First-principles data

## YInH6O6 (space group P-6)
GGA-PBEsol results
remark: doubtful
hole effective mass (harmonic mean over directions): 1.094 m_0